Calculated properties

At the GGA-PBEsol level, Au4Cu3Hg intermetallic (I4/mmm) shows a volume per atom of 15.3 Å³/atom.

At the r²SCAN level, GeLa6Pb2 (Amm2) shows a volume per atom of 32.8 Å³/atom.

At the MN15-L level, BeHgPbSe4 (beryllium mercury lead selenide) (I-4) shows a calculated minimum direct band gap of 0.583 eV.

At the r²SCAN level, Cd2SSe5Zn4 (Cm) shows a volume per atom of 24.1 Å³/atom.

At the r²SCAN level, CdO6SeSr2 (Fm-3m) shows a volume per atom of 12.8 Å³/atom.

According to r²SCAN, LuV2O6 (C2/m) has a formation energy per atom of -2.99 eV per atom.

At the BEEF-vdW level, Co3AgSn3 intermetallic (Cm) shows a near-Fermi-level density of states (DOS, window half-width ≈ 0.2 eV) of 0.966 states/eV per atom, an electron spin polarization in an energy window around E_F of -28.98 % and a largest local spin magnetic moment μ_spin of 0.937 μ_B.

At the GGA-PBEsol level, La3YSc2O6 (lanthanum yttrium scandium oxide) (C2/m) ([001] axis strained uniaxially by +1%) shows a near-Fermi-level density of states (DOS, window half-width ≈ 0.4 eV) of 0.339 states/eV per atom, a ΔE vs. the undeformed cell of 0.825 meV per atom and a uniaxial stress σ (positive in tension) of 1.393 GPa.

According to r²SCAN, MoMnIrGe (molybdenum manganese iridium germanide) (F-43m) ([001] axis strained uniaxially by +2%) (remark: doubtful) has a net magnetization of 0.52 μB/atom.

According to GGA-PBEsol, K2LiYb3S6 (C2/m) has a volume per atom of 23.1 Å³/atom.

At the GGA-PBEsol level, BiSb3Y4 (Pmmm) shows a calculated VBM–CBM gap of 0.00 eV.

At the PET-MAD-S 1.6 (machine-learned potential) level, BaCaBiF (barium calcium bismuth fluoride) (P4/nmm) shows a G_Hill of 18.56 GPa, a Young's modulus (Voigt–Reuss–Hill average) of 46.86 GPa, a C11 of 60.10 GPa, a C12 of 16.30 GPa, a C13 of 23.98 GPa and a C33 of 47.19 GPa.

At the MS-PBEl level, TiMn2Pt intermetallic (P4/mmm) (all spins aligned parallel) shows a net magnetization of 1.46 μB/atom.

According to rev-vdW-DF2, S3SeSn2TaTe2 (Cm) has a volume per atom of 26.3 Å³/atom.

According to r²SCAN, MoPd4 intermetallic (I4/mmm) has a volume per atom of 14.9 Å³/atom.

According to HSE, copper(II) tantalate (Cmmm) has a calculated VBM–CBM gap of 2.91 eV. In the lab, CuTa2O6 (phase not stated) shows a band gap of 2.4 eV.

According to r²SCAN, Ti2PtCuAl2 intermetallic (P-6m2) ([1-100] axis strained uniaxially by -0.8%) has a volume per atom of 14.9 Å³/atom.

According to HSE, AuSi4 (gold silicide) (Ccce) has a calculated VBM–CBM gap of 0.00 eV.

According to HSE, CsCl-type AlIr ((111)-plane biaxial strain: +1.5%, cell clamped out of plane) has a calculated VBM–CBM gap of 0.00 eV.

According to r²SCAN, Sc3Ag3VSe8 (scandium silver vanadium selenide) (R-3m) has a net magnetization of 0.09 μB/atom.

At the SevenNet-0 (machine-learned potential) level, CuIrCoSn (F-43m) shows a C11 of 189.2 GPa, a C12 of 191.7 GPa and a C44 of 45.51 GPa.

According to GGA-PBEsol, HfPdSi (Pnma) (+3% biaxial strain in the (001) plane, other dimensions held) has a ΔE vs. the undeformed cell of 33.87 meV per atom and a mean in-plane normal stress in the tension-positive convention of 10.79 GPa.

According to r²SCAN, AgInSe2 (P42/m) (+1% uniaxial strain along [100], other dimensions held) has a calculated minimum direct band gap of 2.904 eV. Measurements on unstrained AgInSe2 (chalcopyrite, I-42d) find a band gap of 1.24 eV.

According to PBEsol+DMFT, RuAl2 intermetallic (Fddd) ([010] axis strained uniaxially by +1.2%) has a largest local d moment surviving at long times in the paramagnet of 0.065 μ_B and a maximum instantaneous local moment of a d shell of 1.404 μ_B.